* unsupported (101) nanosheet comprising 8 cationic layers of orthorhombic Pca21-ZrO$_{2}$, polar along c, each face carrying 1 H$_{2}$O per 37 Å² cell, with 1 H⁺ fewer on the positive face and 1 more on the negative face: r2SCAN+rVV10 (remark: not checked against measurements) effective co-ordination number of cation layer 7, counting inwards from the face with positive bound polarisation charge 6.9, effective co-ordination number of cation layer 8, counting inwards from the face with positive bound polarisation charge 5.7
* vacuum-separated HfO$_{2}$ ($\bar{1}$01) slab containing 16 cation layers and constructed from the monoclinic structure (space group P21/c), clean slab: r2SCAN+rVV10 (remark: not checked against measurements) ECN of cation layer 7 from each surface, averaged over the two sides 6.8, ECN of cation layer 8 from each surface, averaged over the two sides 6.8
* unsupported (101) nanosheet comprising 8 cationic layers of orthorhombic Pca21-Hf$_{0.5}$Zr$_{0.5}$O$_{2}$, polar axis c, Hf and Zr in alternate planes, at +3% biaxial strain, with 1 × (OH⁻ added on the positive face and H⁺ added on the negative face) per 39 Å² cell: r2SCAN+rVV10 (remark: not checked against measurements) effective co-ordination number of cation layer 7, counting inwards from the face with positive bound polarisation charge 6.4, effective co-ordination number of cation layer 8, counting inwards from the face with positive bound polarisation charge 4.7